First-principles data

[DFT (PBEsol)] PbSn4Se5 (I4/mmm): elastic constant C44 = 17.14 GPa, Poisson's ratio (Hill average) = 0.266, longitudinal speed of sound in a polycrystal = 3.811 km/s, transverse speed of sound in a polycrystal = 2.151 km/s, elastic Debye temperature = 238.3 K
[DFT-LDA] InSbSe₃ (R3m, rhombohedral), on the lattice of BiSbSe3: lowest optical phonon at the zone centre (negative if imaginary) = 44.11 cm⁻¹
[DFT (PBEsol)] wurtzite CdSe (P6₃mc, hexagonal), -0.75% biaxial strain in the (0001) plane: energy relative to the unstrained cell = 0.951 meV/atom, mean in-plane stress, positive in tension = -0.642 GPa
[SevenNet-0 (machine-learned potential)] HfSnSO (P3m1, trigonal) (remark: doubtful: it relaxed to a cell whose proportions differ from the given one's by over 8%): volume = 20.1 Å³/atom